Calculated properties

- reaction Mo((CH3)3CN)2(N(CH3)2)2(g) → Mo(s) + 2 CH3C(CH2)CH3(g) + 4 HCN(g) + 5 H2(g): ωB97M-V with measured sublimation enthalpies (remark: this method missed its lab check) reaction enthalpy at 298 K 5.78 eV
- reaction Ir(EtCp)(chd)(g) + 9/2 H2(g) → Ir(s) + 13/2 C2H4(g), chd: 1,3-cyclohexadiene: ωB97M(2) with measured sublimation enthalpies (remark: the same calculation in ωB97M-V missed its lab check) reaction enthalpy at 298 K 2.39 eV
- reaction Ru(Me-amd)2(CO)2(g) + 10 N2O(g) → Ru(s) + 6 CO2(g) + 4 HCN(g) + 7 H2(g) + 10 N2(g), Me-amd: N,N'-dimethylacetamidinate: ωB97M-V with measured sublimation enthalpies (remark: this method missed its lab check) reaction enthalpy at 298 K -24.94 eV
- the reaction RhF6(g) + 3 CH3CH(CH3)OH(g) → Rh(s) + 3 CH3C(CH3)O(g) + 6 HF(g): ωB97M-V with measured sublimation enthalpies (remark: this method missed its lab check) reaction enthalpy at 298 K -8.70 eV